Calculated properties

At the ωB97M-V//r2SCAN+rVV10 with a CCSD(T) cluster correction level, the reaction O-AlMe(OiPr)* + H2O → O-Al(OH)(OiPr)* + CH4 (co-reactant's ligand exchange; following O-H* + AlMe2(OiPr) → O-AlMe(OiPr)* + CH4; the grafted Al is bonded to one O and one OH of the surface) on α-cristobalite SiO2(101) with 4.9 single Si-OH groups per nm² (periodic surface cell, 1.63 nm²) (remark: not checked against measurements) shows an energy of adsorption before reaction, with negative values for bound states of -0.80 eV, an overall reaction energy, from separated reactants to separated products of -1.47 eV, a reaction energy to the adsorbed product state, referenced to the separated reactants, before desorption of -1.64 eV and an energy required to desorb the gaseous product of 0.17 eV.

According to r2SCAN+rVV10, the reaction N-H* + BCl3 → N-BCl2* + HCl (first ligand exchange) on Si(100)-2×1 saturated with coadsorbed NH2 and H (one pair per dimer, all NH2 on one side of the row) (slab area 1.18 nm² per cell) (remark: not checked against measurements) has an energy change on reactant adsorption (adsorbed minus separated) of -1.48 eV, an energy of the separated products relative to the separated reactants of -0.61 eV, a ΔE_rxn from separated reactants to products still adsorbed on the surface of -1.43 eV and a ΔE_des (gaseous product) of 0.81 eV.